First-principles data

compound & space group & system & method & remark & result \\
\hline
Ta2Nb2C5 & Cm & -1.2% biaxial strain in the (001) plane & TM & - & electronic density of states near the Fermi level (within about 0.2 eV) 0.380 states/eV per atom \\
ZrScRu7 & Cm & - & WC & doubtful: it includes the strain energy of another functional's geometry & heat of formation -0.1 eV atom⁻¹ \\